{"formula": "InHfN2", "sg": "R-3m", "xc": "r2SCAN meta-GGA", "shear modulus μ [GPa]": 56, "elastic modulus [GPa]": 148}
{"formula": "ordered Ta0.2Nb0.8C", "sg": "I4/m", "xc": "r2SCAN meta-GGA", "shear modulus μ [GPa]": 216, "elastic modulus [GPa]": 529}
{"formula": "BaCuZn12", "sg": "Fm-3c", "xc": "r2SCAN meta-GGA", "shear modulus μ [GPa]": 63, "elastic modulus [GPa]": 152}
{"formula": "Cu2SnS4", "sg": "R-3m", "xc": "r2SCAN meta-GGA", "shear modulus μ [GPa]": 32, "elastic modulus [GPa]": 84}
{"formula": "VRuP", "sg": "F-43m", "xc": "r2SCAN meta-GGA", "shear modulus μ [GPa]": 72, "elastic modulus [GPa]": 194}
{"formula": "AgAuInSb", "sg": "P3m1", "xc": "DFT-LDA", "shear modulus μ [GPa]": 25, "elastic modulus [GPa]": 70}
{"formula": "LiBe2AlS4", "sg": "P21/c", "xc": "r2SCAN meta-GGA", "shear modulus μ [GPa]": 39, "elastic modulus [GPa]": 98}
{"formula": "Sc4MgAg3", "sg": "Pmmm", "xc": "r2SCAN meta-GGA", "shear modulus μ [GPa]": 33, "elastic modulus [GPa]": 87}
{"formula": "IrPt3Cu4As", "sg": "Amm2", "xc": "r2SCAN meta-GGA", "shear modulus μ [GPa]": 58, "elastic modulus [GPa]": 158}
{"formula": "Hf2BeB", "sg": "Amm2", "xc": "r2SCAN meta-GGA", "shear modulus μ [GPa]": 123, "elastic modulus [GPa]": 293}
{"formula": "2H-YCuO2", "xc": "r2SCAN+U", "shear modulus μ [GPa]": 36, "elastic modulus [GPa]": 99}
{"formula": "HfP", "sg": "P-6m2", "xc": "DFT (PBEsol)", "shear modulus μ [GPa]": 88, "elastic modulus [GPa]": 220}
{"formula": "CsInSb4", "sg": "C2", "xc": "r2SCAN+rVV10", "shear modulus μ [GPa]": 10, "elastic modulus [GPa]": 25}
{"formula": "TaMoCN", "sg": "Pmm2", "xc": "r2SCAN meta-GGA", "shear modulus μ [GPa]": 254, "elastic modulus [GPa]": 616}
{"formula": "PtSnO4", "sg": "I41md", "xc": "r2SCAN meta-GGA", "shear modulus μ [GPa]": 86.2, "elastic modulus [GPa]": 230}
{"formula": "VRu2Rh8Ir", "sg": "P4/mmm", "xc": "r2SCAN meta-GGA", "shear modulus μ [GPa]": 174, "elastic modulus [GPa]": 437}
{"formula": "PtBiSb", "sg": "P213", "xc": "r2SCAN+rVV10", "shear modulus μ [GPa]": 49, "elastic modulus [GPa]": 128}
{"formula": "Fe2Co3Al", "sg": "P4/mmm", "xc": "r2SCAN meta-GGA", "shear modulus μ [GPa]": 122, "elastic modulus [GPa]": 305}
{"formula": "In2ThO4", "sg": "P4/mmm", "xc": "r2SCAN meta-GGA", "shear modulus μ [GPa]": 47, "elastic modulus [GPa]": 125}
{"formula": "MgSb2Se2S2", "sg": "C2/m", "xc": "r2SCAN meta-GGA", "shear modulus μ [GPa]": 11, "elastic modulus [GPa]": 28}
{"formula": "PtHg", "sg": "P4/mmm", "xc": "r2SCAN meta-GGA", "shear modulus μ [GPa]": 36, "elastic modulus [GPa]": 101}
{"formula": "Si17C18", "sg": "Cm", "xc": "r2SCAN meta-GGA", "shear modulus μ [GPa]": 205, "elastic modulus [GPa]": 474}
{"formula": "baddeleyite-type TaON", "xc": "r2SCAN meta-GGA", "shear modulus μ [GPa]": 142, "elastic modulus [GPa]": 366}
{"formula": "ilmenite-type CuVO3", "sg": "R-3", "xc": "r2SCAN+U", "shear modulus μ [GPa]": 31, "elastic modulus [GPa]": 86}
{"formula": "TlCu3In6SiTe13", "sg": "P1", "xc": "r2SCAN+rVV10", "shear modulus μ [GPa]": 14, "elastic modulus [GPa]": 36}
{"formula": "RaNiO3", "sg": "R-3m", "xc": "r2SCAN+U", "shear modulus μ [GPa]": 63, "elastic modulus [GPa]": 156}
{"formula": "LaBN2", "sg": "P21", "xc": "r2SCAN+rVV10", "shear modulus μ [GPa]": 59, "elastic modulus [GPa]": 153}
{"formula": "BaRhSiH", "sg": "P4/nmm", "xc": "r2SCAN meta-GGA", "shear modulus μ [GPa]": 35, "elastic modulus [GPa]": 89}
{"formula": "Ba4Pd3Cu3", "sg": "R3m", "xc": "r2SCAN+rVV10", "shear modulus μ [GPa]": 10, "elastic modulus [GPa]": 26}
{"formula": "Y2ScC2", "sg": "P-3m1", "xc": "r2SCAN+D4", "shear modulus μ [GPa]": 28, "elastic modulus [GPa]": 73}
{"formula": "CaO2", "sg": "I41/acd", "xc": "r2SCAN+rVV10", "shear modulus μ [GPa]": 38, "elastic modulus [GPa]": 101}
{"formula": "L12 TiZn3", "sg": "Pm-3m", "xc": "r2SCAN meta-GGA", "shear modulus μ [GPa]": 47, "elastic modulus [GPa]": 124}